DFT results

- reaction Si2H6* → 2 SiH3* on Si-terminated tetragonal MoSi2(112) precovered with 3.6 (Cp) per nm², slab cell with a surface area of 1.65 nm²: rev-vdW-DF2 (remark: this method missed its lab check on clean surfaces' barriers; the barrier may be too high, as the path starts above the reactants' lowest state; the layer rearranges into a higher form than its reference, and a lower one may exist; the search may have missed a lower arrangement of the layer) energy barrier for the surface reaction from the adsorbed initial state 1.61 eV, Ea,app (from the gas-phase reactant) 1.29 eV